Zr3As (space group Pm-3n); GGA-PBEsol (remark: doubtful); λe-ph 1.656; average distance an electron travels between collisions at 300 K 0.943 nm
Ti4C3 (space group C2/m, No. 12), on the lattice of V4C3; r²SCAN; λe-ph 0.258; average distance an electron travels between collisions at 300 K 12.75 nm